Calculated properties

## cubic Co (Fm-3m, No. 225)
LDA results
magnetic moment: 1.6 μB per atom
experiment: saturation moment per atom 1.7 μB (close-packed cubic)

## WMoTe4, sheet, +2.4% biaxial strain in its plane
LDA+SOC results
E_vac − E_CBM: 4.3 eV